PET-MAD-S 1.6 (machine-learned potential) gives a Ga-for-In substitution (Ga_In) (site 1 of 2) in orthorhombic ordered In0.75Al0.25As (space group Amm2, No. 38) (sublattice concentration 1/12) a substitution energy E_sub of -0.07 eV.

DFT-r2SCAN predicts that an Al-for-O substitution (Al_O) (site 2 of 2) in rhombohedral SrNi4O8 (space group R-3m, No. 166) (sublattice concentration 1/16) has a substitution energy E_sub of -2.75 eV.

r2SCAN+rVV10 gives Si substituting for Al in Ni5Al2Ge (space group C2/m) (1 in 8) (remark: doubtful: it includes the strain energy of another functional's geometry) a substitution energy E_sub of 0.14 eV.

DFT-r2SCAN predicts that a Pd-for-Cu substitution (Pd_Cu) in stannite Cu2HgSnSe4 (sublattice concentration 1/8) has a substitution energy E_sub of 0.72 eV.

DFT-r2SCAN gives Ta substituting for Zr in BaZrO3 (space group Imma) (1 in 8) (remark: doubtful) a substitution energy E_sub of 2.33 eV.

DFT-r2SCAN predicts that a S-for-N substitution (S_N) in tetragonal U2N2Te (space group I4/mmm, No. 139) (sublattice concentration 1/10) (remark: doubtful: it includes the strain energy of another functional's geometry) has a substitution energy E_sub of 2.11 eV.

DFT-r2SCAN gives a Pd-for-Zr substitution (Pd_Zr) (4-fold site) in tetragonal Zr3GeO8 (space group I-42m, No. 121) (sublattice concentration 1/12) a substitution energy E_sub of 11.21 eV.

DFT-r2SCAN gives Sn substituting for Bi (12-fold site) in Ba2GaBi5 (space group I4mm) (1 in 20) (remark: doubtful: it includes the strain energy of another functional's geometry) a substitution energy E_sub of -0.33 eV.

DFT (LDA) predicts that a Zn-for-Si substitution (Zn_Si) in tetragonal ordered LaNiGe0.5Si0.5 (space group P4mm, No. 99) (sublattice concentration 1/4) (remark: doubtful: it includes the strain energy of another functional's geometry) has a substitution energy E_sub of 1.05 eV.

DFT-HSE06 predicts that Hf substituting for Cu in chalcopyrite CuInS2 (space group I-42d) (1 in 8) has a substitution energy E_sub of 1.84 eV.

PET-OMat-S (machine-learned potential) gives a Cu-for-Fe substitution (Cu_Fe) in triclinic FeRh2Se4 (space group P-1, No. 2) (sublattice concentration 1/4) a substitution energy E_sub of -0.11 eV.

PET-OMat-S (machine-learned potential) gives Co at a substitutional site (Co_Cr) (12-fold site) in A15 Cr (sublattice concentration 1/32) a substitution energy E_sub of -0.13 eV.